| Formula | Space group | Theory | Result |
|---|---|---|---|
| Fe$_{5}$Si$_{3}$ | I4/mcm, #140 | r2SCAN | Drude plasma energy ħΩ_p 1.58 eV; square root of the mean-square Fermi velocity 1.74 ×10⁵ m/s; λ × ρ$_{0}$ 39.1 ×10⁻¹⁶ Ω m²; minimum plasma frequency 1.38 eV; max. plasma freq. 1.91 eV; product of bulk resistivity and mean free path (ρ$_{0λ}$) along the optimal axis 27.3 ×10⁻¹⁶ Ω m² |
| YMg2Pt9 | P4/mmm | r2SCAN | λ at the reflectance dip 620 nm; reflectance at the dip minimum 54 % |
| Y2S3 | R-3c | r2SCAN+rVV10 | avg. Bader vol. (Y) 14.7 Å^3; avg. Bader vol. (S) 32.1 Å^3 |
| Nb$_{5}$Si$_{3}$P | P6$_{3}$/mcm, #193 | r2SCAN | 11 component of the elastic stiffness tensor in Voigt notation 327 GPa; 12 component of the elastic stiffness tensor in Voigt notation 145 GPa; 13 component of the elastic stiffness tensor in Voigt notation 154 GPa; 33 component of the elastic stiffness tensor in Voigt notation 211 GPa; 44 component of the elastic stiffness tensor in Voigt notation 107 GPa |